First-principles data

We ran r2SCAN with spin–orbit coupling on electrons as charge carriers in hexagonal CdO in P6_3mc (remark: The undoped crystal's own electrons and holes change the coefficient by 10 μV/K or more up to 10¹⁸ per cm³ at 300 K, up to 10¹⁹ at 600 K and up to 10¹⁹ at 900 K, and the second set's often at heavier doping and lower temperature too. Those values hang on the gap, and on giving electrons and holes the same relaxation time. r2SCAN usually makes a gap too narrow. HSE06 gives these bands a gap of 1.03 eV) and found that its Seebeck coefficient (1e+18 cm⁻³ doping, 900 K) is -95 μV/K and its Seebeck coefficient (1e+19 cm⁻³ doping, 900 K) is -101 μV/K.
When hole transport in monoclinic AuCl4K in P2_1/c is calculated with HSE06 with spin–orbit coupling, the Seebeck coefficient (1e+18 cm⁻³ doping, 900 K) is 768 μV/K, the Seebeck coefficient (1e+19 cm⁻³ doping, 900 K) is 569 μV/K, the Seebeck coefficient (1e+20 cm⁻³ doping, 900 K) is 371 μV/K and the Seebeck coefficient (1e+21 cm⁻³ doping, 900 K) is 176 μV/K.
We ran HSE06 with spin–orbit coupling on electrons as charge carriers in tetragonal Ag3Hg2In3Te8 in P-4 and found that its Seebeck coefficient (1e+18 cm⁻³ doping, 900 K) is -248 μV/K and its Seebeck coefficient (1e+19 cm⁻³ doping, 900 K) is -143 μV/K.
When hole transport in tetragonal CdGe2Tm2 in P4/mbm is calculated with r2SCAN with spin–orbit coupling (remark: The undoped crystal's own electrons and holes change the coefficient by 10 μV/K or more up to 10²¹ per cm³ at 300 K, up to 10²¹ at 600 K and up to 10²¹ at 900 K, and the second set's often at heavier doping and lower temperature too. Those values, of which some even have their sign reversed, hang on the overlap, and on giving electrons and holes the same relaxation time. r2SCAN can close a real gap. In the DFT code and without spin-orbit coupling, HSE06 gives these bands no gap), the Seebeck coefficient (1e+18 cm⁻³ doping, 900 K) is 7 μV/K, the Seebeck coefficient (1e+19 cm⁻³ doping, 900 K) is 7 μV/K, the Seebeck coefficient (1e+20 cm⁻³ doping, 900 K) is 7 μV/K and the Seebeck coefficient (1e+21 cm⁻³ doping, 900 K) is 8 μV/K.
We ran HSE06 with spin–orbit coupling on holes in SrHI in P4/nmm and found that its Seebeck coefficient (1e+18 cm⁻³ doping, 900 K) is 615 μV/K, its Seebeck coefficient (1e+19 cm⁻³ doping, 900 K) is 418 μV/K, its Seebeck coefficient (1e+20 cm⁻³ doping, 900 K) is 229 μV/K and its Seebeck coefficient (1e+21 cm⁻³ doping, 900 K) is 95 μV/K.
We ran r2SCAN with spin–orbit coupling on hole transport in monoclinic InNbO6Sr2 in P2_1/c and found that its Seebeck coefficient (1e+18 cm⁻³ doping, 900 K) is 879 μV/K, its Seebeck coefficient (1e+19 cm⁻³ doping, 900 K) is 681 μV/K, its Seebeck coefficient (1e+20 cm⁻³ doping, 900 K) is 483 μV/K and its Seebeck coefficient (1e+21 cm⁻³ doping, 900 K) is 287 μV/K.
When electrons as charge carriers in rhombohedral BiO3Sc in R3c is calculated with r2SCAN with spin–orbit coupling, the Seebeck coefficient (1e+18 cm⁻³ doping, 900 K) is -702 μV/K, the Seebeck coefficient (1e+19 cm⁻³ doping, 900 K) is -504 μV/K, the Seebeck coefficient (1e+20 cm⁻³ doping, 900 K) is -308 μV/K and the Seebeck coefficient (1e+21 cm⁻³ doping, 900 K) is -129 μV/K.
We ran HSE06 with spin–orbit coupling on holes in AgTeO3 in P21/m and found that its Seebeck coefficient (1e+18 cm⁻³ doping, 900 K) is 781 μV/K, its Seebeck coefficient (1e+19 cm⁻³ doping, 900 K) is 583 μV/K, its Seebeck coefficient (1e+20 cm⁻³ doping, 900 K) is 385 μV/K and its Seebeck coefficient (1e+21 cm⁻³ doping, 900 K) is 191 μV/K.
We ran HSE06 with spin–orbit coupling on hole transport in rhombohedral CsLaS2 in R-3m and found that its Seebeck coefficient (1e+18 cm⁻³ doping, 900 K) is 834 μV/K, its Seebeck coefficient (1e+19 cm⁻³ doping, 900 K) is 636 μV/K, its Seebeck coefficient (1e+20 cm⁻³ doping, 900 K) is 438 μV/K and its Seebeck coefficient (1e+21 cm⁻³ doping, 900 K) is 245 μV/K.
When hole transport in orthorhombic Bi2GeO5 in Cmc2_1 is calculated with HSE06 with spin–orbit coupling, the Seebeck coefficient (1e+18 cm⁻³ doping, 900 K) is 807 μV/K, the Seebeck coefficient (1e+19 cm⁻³ doping, 900 K) is 609 μV/K, the Seebeck coefficient (1e+20 cm⁻³ doping, 900 K) is 411 μV/K and the Seebeck coefficient (1e+21 cm⁻³ doping, 900 K) is 220 μV/K.
When hole transport in tetragonal Ag2La2O2SeTe in P4mm is calculated with HSE06 with spin–orbit coupling, the Seebeck coefficient (1e+18 cm⁻³ doping, 900 K) is 636 μV/K, the Seebeck coefficient (1e+19 cm⁻³ doping, 900 K) is 440 μV/K, the Seebeck coefficient (1e+20 cm⁻³ doping, 900 K) is 257 μV/K and the Seebeck coefficient (1e+21 cm⁻³ doping, 900 K) is 126 μV/K.
When electrons as charge carriers in orthorhombic F2OSi in Pnna is calculated with r2SCAN with spin–orbit coupling, the Seebeck coefficient (1e+18 cm⁻³ doping, 900 K) is -577 μV/K, the Seebeck coefficient (1e+19 cm⁻³ doping, 900 K) is -380 μV/K and the Seebeck coefficient (1e+20 cm⁻³ doping, 900 K) is -193 μV/K.
We ran HSE06 with spin–orbit coupling on hole transport in monoclinic AlPSiSr2 in P2_1/m and found that its Seebeck coefficient (1e+18 cm⁻³ doping, 900 K) is 251 μV/K, its Seebeck coefficient (1e+19 cm⁻³ doping, 900 K) is 366 μV/K, its Seebeck coefficient (1e+20 cm⁻³ doping, 900 K) is 194 μV/K and its Seebeck coefficient (1e+21 cm⁻³ doping, 900 K) is 69 μV/K.
We ran r2SCAN with spin–orbit coupling on holes in MgGeF6 in R-3 (remark: The holes are so heavy that they may hop rather than move in bands, which the calculation assumes) and found that its Seebeck coefficient (1e+18 cm⁻³ doping, 900 K) is 944 μV/K, its Seebeck coefficient (1e+19 cm⁻³ doping, 900 K) is 746 μV/K, its Seebeck coefficient (1e+20 cm⁻³ doping, 900 K) is 548 μV/K and its Seebeck coefficient (1e+21 cm⁻³ doping, 900 K) is 349 μV/K.
We ran r2SCAN with spin–orbit coupling on hole transport in rhombohedral Ga7Te10 in R32 (remark: The undoped crystal's own electrons and holes change the coefficient by 10 μV/K or more up to 10¹⁹ per cm³ at 900 K, and the second set's often at heavier doping and lower temperature too. Those values hang on the gap, and on giving electrons and holes the same relaxation time. r2SCAN usually makes a gap too narrow. In the DFT code and without spin-orbit coupling, HSE06 gives these bands a gap of 1.58 eV) and found that its Seebeck coefficient (1e+18 cm⁻³ doping, 900 K) is 177 μV/K, its Seebeck coefficient (1e+19 cm⁻³ doping, 900 K) is 465 μV/K, its Seebeck coefficient (1e+20 cm⁻³ doping, 900 K) is 279 μV/K and its Seebeck coefficient (1e+21 cm⁻³ doping, 900 K) is 82 μV/K.
When electrons as charge carriers in monoclinic La2MgO6Pd in P2_1/c is calculated with HSE06 with spin–orbit coupling, the Seebeck coefficient (1e+18 cm⁻³ doping, 900 K) is -772 μV/K, the Seebeck coefficient (1e+19 cm⁻³ doping, 900 K) is -574 μV/K, the Seebeck coefficient (1e+20 cm⁻³ doping, 900 K) is -376 μV/K and the Seebeck coefficient (1e+21 cm⁻³ doping, 900 K) is -183 μV/K.
When electrons in SrAg2SnS4 in I222 is calculated with HSE06 with spin–orbit coupling, the Seebeck coefficient (1e+18 cm⁻³ doping, 900 K) is -486 μV/K, the Seebeck coefficient (1e+19 cm⁻³ doping, 900 K) is -292 μV/K and the Seebeck coefficient (1e+20 cm⁻³ doping, 900 K) is -121 μV/K.
We ran HSE06 with spin–orbit coupling on electrons as charge carriers in orthorhombic Ca2F6Pd in Cmce (remark: The electrons are so heavy that they may hop rather than move in bands, which the calculation assumes) and found that its Seebeck coefficient (1e+18 cm⁻³ doping, 900 K) is -839 μV/K, its Seebeck coefficient (1e+19 cm⁻³ doping, 900 K) is -640 μV/K, its Seebeck coefficient (1e+20 cm⁻³ doping, 900 K) is -442 μV/K and its Seebeck coefficient (1e+21 cm⁻³ doping, 900 K) is -239 μV/K.
When electrons as charge carriers in hexagonal B2Ir6Sn5 in P-62m is calculated with r2SCAN with spin–orbit coupling (remark: The undoped crystal's own electrons and holes change the coefficient by 10 μV/K or more up to 10²¹ per cm³ at 300 K, up to 10²¹ at 600 K and up to 10²¹ at 900 K, and the second set's often at heavier doping and lower temperature too. Those values, of which some even have their sign reversed, hang on the overlap, and on giving electrons and holes the same relaxation time. r2SCAN can close a real gap. HSE06 gives these bands no gap), the Seebeck coefficient (1e+18 cm⁻³ doping, 900 K) is 6 μV/K, the Seebeck coefficient (1e+19 cm⁻³ doping, 900 K) is 6 μV/K, the Seebeck coefficient (1e+20 cm⁻³ doping, 900 K) is 5 μV/K and the Seebeck coefficient (1e+21 cm⁻³ doping, 900 K) is 3 μV/K.
When hole transport in tetragonal F4La2S2Sr in I4/mmm is calculated with HSE06 with spin–orbit coupling, the Seebeck coefficient (1e+18 cm⁻³ doping, 900 K) is 701 μV/K, the Seebeck coefficient (1e+19 cm⁻³ doping, 900 K) is 503 μV/K, the Seebeck coefficient (1e+20 cm⁻³ doping, 900 K) is 310 μV/K and the Seebeck coefficient (1e+21 cm⁻³ doping, 900 K) is 153 μV/K.
When hole transport in rhombohedral Al3NO3 in R-3m is calculated with r2SCAN with spin–orbit coupling, the Seebeck coefficient (1e+18 cm⁻³ doping, 900 K) is 870 μV/K, the Seebeck coefficient (1e+19 cm⁻³ doping, 900 K) is 672 μV/K, the Seebeck coefficient (1e+20 cm⁻³ doping, 900 K) is 474 μV/K and the Seebeck coefficient (1e+21 cm⁻³ doping, 900 K) is 279 μV/K.
We ran r2SCAN with spin–orbit coupling on electrons as charge carriers in monoclinic InS3Y in P2_1/m and found that its Seebeck coefficient (1e+18 cm⁻³ doping, 900 K) is -626 μV/K, its Seebeck coefficient (1e+19 cm⁻³ doping, 900 K) is -428 μV/K, its Seebeck coefficient (1e+20 cm⁻³ doping, 900 K) is -236 μV/K and its Seebeck coefficient (1e+21 cm⁻³ doping, 900 K) is -95 μV/K.
When electrons as charge carriers in monoclinic O5TeZr in C2/c is calculated with r2SCAN with spin–orbit coupling, the Seebeck coefficient (1e+18 cm⁻³ doping, 900 K) is -574 μV/K, the Seebeck coefficient (1e+19 cm⁻³ doping, 900 K) is -377 μV/K, the Seebeck coefficient (1e+20 cm⁻³ doping, 900 K) is -191 μV/K and the Seebeck coefficient (1e+21 cm⁻³ doping, 900 K) is -72 μV/K.
When electrons as charge carriers in monoclinic O6Si2Ti in C2/c is calculated with r2SCAN with spin–orbit coupling (remark: The electrons are so heavy that they may hop rather than move in bands, which the calculation assumes), the Seebeck coefficient (1e+18 cm⁻³ doping, 900 K) is -859 μV/K, the Seebeck coefficient (1e+19 cm⁻³ doping, 900 K) is -661 μV/K, the Seebeck coefficient (1e+20 cm⁻³ doping, 900 K) is -462 μV/K and the Seebeck coefficient (1e+21 cm⁻³ doping, 900 K) is -264 μV/K.
When electrons in 2H-AgCoO2 in P63/mmc is calculated with r2SCAN+U with spin–orbit coupling, the Seebeck coefficient (1e+18 cm⁻³ doping, 900 K) is -746 μV/K, the Seebeck coefficient (1e+19 cm⁻³ doping, 900 K) is -548 μV/K, the Seebeck coefficient (1e+20 cm⁻³ doping, 900 K) is -351 μV/K and the Seebeck coefficient (1e+21 cm⁻³ doping, 900 K) is -167 μV/K.
We ran r2SCAN with spin–orbit coupling on hole transport in monoclinic BiLuO4 in C2/c (remark: The undoped crystal's own electrons and holes change the coefficient by 10 μV/K or more up to 10¹⁹ per cm³ at 900 K, and the second set's often at heavier doping and lower temperature too. Those values, of which some even have their sign reversed, hang on the gap, and on giving electrons and holes the same relaxation time. r2SCAN usually makes a gap too narrow. HSE06 gives these bands a gap of 2.07 eV) and found that its Seebeck coefficient (1e+18 cm⁻³ doping, 900 K) is -208 μV/K, its Seebeck coefficient (1e+19 cm⁻³ doping, 900 K) is 606 μV/K, its Seebeck coefficient (1e+20 cm⁻³ doping, 900 K) is 451 μV/K and its Seebeck coefficient (1e+21 cm⁻³ doping, 900 K) is 258 μV/K.
When electrons as charge carriers in monoclinic HgS2Zn in Cm is calculated with r2SCAN with spin–orbit coupling, the Seebeck coefficient (1e+18 cm⁻³ doping, 900 K) is -372 μV/K, the Seebeck coefficient (1e+19 cm⁻³ doping, 900 K) is -193 μV/K and the Seebeck coefficient (1e+20 cm⁻³ doping, 900 K) is -71 μV/K.
When hole transport in orthorhombic CsSe3YZn in Cmcm is calculated with r2SCAN with spin–orbit coupling, the Seebeck coefficient (1e+18 cm⁻³ doping, 900 K) is 667 μV/K, the Seebeck coefficient (1e+19 cm⁻³ doping, 900 K) is 469 μV/K, the Seebeck coefficient (1e+20 cm⁻³ doping, 900 K) is 276 μV/K and the Seebeck coefficient (1e+21 cm⁻³ doping, 900 K) is 116 μV/K.
We ran HSE06 with spin–orbit coupling on hole transport in tetragonal Cd2Hg2Se5Zn in I-4m2 and found that its Seebeck coefficient (1e+18 cm⁻³ doping, 900 K) is 223 μV/K, its Seebeck coefficient (1e+19 cm⁻³ doping, 900 K) is 445 μV/K, its Seebeck coefficient (1e+20 cm⁻³ doping, 900 K) is 263 μV/K and its Seebeck coefficient (1e+21 cm⁻³ doping, 900 K) is 109 μV/K.
When electrons as charge carriers in trigonal MgTe2Zn in P3m1 is calculated with HSE06 with spin–orbit coupling, the Seebeck coefficient (1e+18 cm⁻³ doping, 900 K) is -403 μV/K, the Seebeck coefficient (1e+19 cm⁻³ doping, 900 K) is -216 μV/K and the Seebeck coefficient (1e+20 cm⁻³ doping, 900 K) is -96 μV/K.
When hole transport in orthorhombic NiSe5Ta2 is calculated with r2SCAN with spin–orbit coupling (remark: The undoped crystal's own electrons and holes change the coefficient by 10 μV/K or more up to 10²⁰ per cm³ at 300 K, up to 10²¹ at 600 K and up to 10²¹ at 900 K, and the second set's often at heavier doping and lower temperature too. Those values, of which some even have their sign reversed, hang on the overlap, and on giving electrons and holes the same relaxation time. r2SCAN can close a real gap. HSE06 gives these bands no gap), the Seebeck coefficient (1e+18 cm⁻³ doping, 900 K) is -27 μV/K, the Seebeck coefficient (1e+19 cm⁻³ doping, 900 K) is -26 μV/K, the Seebeck coefficient (1e+20 cm⁻³ doping, 900 K) is -20 μV/K and the Seebeck coefficient (1e+21 cm⁻³ doping, 900 K) is 19 μV/K.
When electrons as charge carriers in orthorhombic Ag2S2SnTe in Imm2 is calculated with HSE06 with spin–orbit coupling, the Seebeck coefficient (1e+18 cm⁻³ doping, 900 K) is -417 μV/K, the Seebeck coefficient (1e+19 cm⁻³ doping, 900 K) is -237 μV/K and the Seebeck coefficient (1e+20 cm⁻³ doping, 900 K) is -135 μV/K.